Computed values

PtTi2Se2Te4 (P3m1), ε_[11-20] = -4.5%, uniaxial by optB88-vdW => average DOS within approximately ±0.2 eV of the Fermi level 0.438 states/eV per atom
In4SrBaSb4 (P-3m1) by PBE => volume 36 Å^3/atom
α-MnS (Fm-3m) by r2SCAN (remark: not the ground state) => average DOS within approximately ±0.2 eV of the Fermi level 0.131 states/eV per atom, spin polarization near the Fermi level 28.41 %, Hill shear modulus 43.50 GPa, polycrystalline Young's modulus (Hill) 109.8 GPa, single-crystal elastic constant C11 131.8 GPa, single-crystal elastic constant C12 49.36 GPa; vs observed: C11 143 GPa (NaCl structure), C12 74 GPa (NaCl structure)
AlGaNP (R3m), external pressure of 10 GPa by HSE06 => calculated bandgap 0.0 eV